Simulation summary

GaZn (P4/mmm) was studied in r2SCAN meta-GGA, where its CIE 1976 lightness equals 95, its CIE a* equals 0.00, its CIELAB b* (+ yellow, − blue) equals -1 and its CIELAB chroma equals 1.

Co3VSc2 (R-3m) was studied in r2SCAN meta-GGA, where its CIE 1976 lightness equals 81, its CIE a* equals -2, its CIELAB b* (+ yellow, − blue) equals -3 and its CIELAB chroma equals 3.

Sn8AuLa2 (P4/mmm) was studied in r2SCAN meta-GGA, where its CIE 1976 lightness equals 88, its CIE a* equals 1, its CIELAB b* (+ yellow, − blue) equals 5 and its CIELAB chroma equals 5.

Within r2SCAN meta-GGA, RhRuScGe (F-43m) is found to have a CIE 1976 lightness of 76, a CIE a* of 1, a CIELAB b* (+ yellow, − blue) of 8 and a CIELAB chroma of 8.

Sn2Al3IrLa3 (P-62m) was studied in r2SCAN meta-GGA, where its CIE 1976 lightness equals 76, its CIE a* equals -1, its CIELAB b* (+ yellow, − blue) equals 0.00 and its CIELAB chroma equals 1.

Al4AuPtCa2 (Amm2) was studied in r2SCAN meta-GGA, where its CIE 1976 lightness equals 75, its CIE a* equals -1, its CIELAB b* (+ yellow, − blue) equals -2 and its CIELAB chroma equals 2.

Ca5PdAu2 (Pbam) was studied in r2SCAN meta-GGA, where its CIE 1976 lightness equals 86, its CIE a* equals -1, its CIELAB b* (+ yellow, − blue) equals 8 and its CIELAB chroma equals 8.

GaFe2Ti3 (P4/mmm) was studied in r2SCAN meta-GGA, where its CIE 1976 lightness equals 78, its CIE a* equals 2, its CIELAB b* (+ yellow, − blue) equals 2 and its CIELAB chroma equals 3.

Within r2SCAN meta-GGA, Sn2In2Ba3 (Immm) is found to have a CIE 1976 lightness of 74, a CIE a* of -3, a CIELAB b* (+ yellow, − blue) of 1 and a CIELAB chroma of 4.

Within r2SCAN meta-GGA, NiAlAs (F-43m) is found to have a CIE 1976 lightness of 73, a CIE a* of 3, a CIELAB b* (+ yellow, − blue) of -6 and a CIELAB chroma of 6.

NiSn (P6/mmm) was studied in r2SCAN meta-GGA, where its CIE 1976 lightness equals 76, its CIE a* equals -1, its CIELAB b* (+ yellow, − blue) equals 12 and its CIELAB chroma equals 12.

Within r2SCAN meta-GGA, ReAl12 (Im-3) is found to have a CIE 1976 lightness of 87, a CIE a* of 1, a CIELAB b* (+ yellow, − blue) of 1 and a CIELAB chroma of 1.

PtPdSe4 (C2/m) was studied in r2SCAN+rVV10, where its CIE 1976 lightness equals 80, its CIE a* equals -1, its CIELAB b* (+ yellow, − blue) equals -3 and its CIELAB chroma equals 3.

Sn4Pd3NiBa2 (P-4m2) was studied in r2SCAN meta-GGA, where its CIE 1976 lightness equals 80, its CIE a* equals -4, its CIELAB b* (+ yellow, − blue) equals 15 and its CIELAB chroma equals 15.

Al4Ag8Sc (I4/mmm) was studied in r2SCAN meta-GGA, where its CIE 1976 lightness equals 79, its CIE a* equals 2, its CIELAB b* (+ yellow, − blue) equals 2 and its CIELAB chroma equals 3.

Within r2SCAN meta-GGA, Y3Ag2Al7 (R-3m) is found to have a CIE 1976 lightness of 81, a CIE a* of 0.00, a CIELAB b* (+ yellow, − blue) of 0.00 and a CIELAB chroma of 0.00.

AlPt2Ca (P63/mmc) was studied in r2SCAN meta-GGA, where its CIE 1976 lightness equals 74, its CIE a* equals 6, its CIELAB b* (+ yellow, − blue) equals -3 and its CIELAB chroma equals 7.

CuPtSb (Cmce) was studied in r2SCAN meta-GGA, where its CIE 1976 lightness equals 82, its CIE a* equals 1, its CIELAB b* (+ yellow, − blue) equals 6 and its CIELAB chroma equals 6.

IrRuGe2 (Pmc21) was studied in r2SCAN meta-GGA, where its CIE 1976 lightness equals 73, its CIE a* equals 0.00, its CIELAB b* (+ yellow, − blue) equals -2 and its CIELAB chroma equals 2.

IrRu2Y3 (P4/mmm) was studied in r2SCAN meta-GGA, where its CIE 1976 lightness equals 72, its CIE a* equals 2, its CIELAB b* (+ yellow, − blue) equals 8 and its CIELAB chroma equals 9.

Pt4YLaGe4 (P4mm) was studied in r2SCAN meta-GGA, where its CIE 1976 lightness equals 73, its CIE a* equals 8, its CIELAB b* (+ yellow, − blue) equals 6 and its CIELAB chroma equals 10.

Ag2La2Sr (P4/mbm) was studied in r2SCAN meta-GGA, where its CIE 1976 lightness equals 80, its CIE a* equals 0.00, its CIELAB b* (+ yellow, − blue) equals 11 and its CIELAB chroma equals 11.

Within r2SCAN meta-GGA, Ga2Rh2Y (I4/mmm) is found to have a CIE 1976 lightness of 79, a CIE a* of -2, a CIELAB b* (+ yellow, − blue) of 7 and a CIELAB chroma of 7.

Within r2SCAN meta-GGA, Y3Ga3Si2 (Cmcm) is found to have a CIE 1976 lightness of 76, a CIE a* of 0.00, a CIELAB b* (+ yellow, − blue) of 1 and a CIELAB chroma of 1.

Within r2SCAN meta-GGA, Pt2Pd3Fe (Cmmm) is found to have a CIE 1976 lightness of 87, a CIE a* of 0.00, a CIELAB b* (+ yellow, − blue) of 1 and a CIELAB chroma of 1.

Pt3Ta (P63/mmc) was studied in r2SCAN meta-GGA, where its CIE 1976 lightness equals 77, its CIE a* equals 2, its CIELAB b* (+ yellow, − blue) equals -5 and its CIELAB chroma equals 6.

Within r2SCAN meta-GGA, In2AuYb (Cmcm) is found to have a CIE 1976 lightness of 81, a CIE a* of -1, a CIELAB b* (+ yellow, − blue) of -2 and a CIELAB chroma of 2.

Within r2SCAN meta-GGA, AuRh3La2 (R-3m) is found to have a CIE 1976 lightness of 79, a CIE a* of 4, a CIELAB b* (+ yellow, − blue) of 2 and a CIELAB chroma of 4.

Within r2SCAN meta-GGA, NbZrGe (Pnma) is found to have a CIE 1976 lightness of 76, a CIE a* of 0.00, a CIELAB b* (+ yellow, − blue) of 4 and a CIELAB chroma of 4.

Within r2SCAN meta-GGA, ScNi2Ge (Cmcm) is found to have a CIE 1976 lightness of 76, a CIE a* of 0.00, a CIELAB b* (+ yellow, − blue) of -1 and a CIELAB chroma of 1.

YLa2CaSe4 (P2/m) was studied in r2SCAN+rVV10, where its CIE 1976 lightness equals 54, its CIE a* equals -2, its CIELAB b* (+ yellow, − blue) equals 30 and its CIELAB chroma equals 30.

BiSn4Sb (Pmmm) was studied in r2SCAN+rVV10, where its CIE 1976 lightness equals 93, its CIE a* equals -1, its CIELAB b* (+ yellow, − blue) equals -3 and its CIELAB chroma equals 3.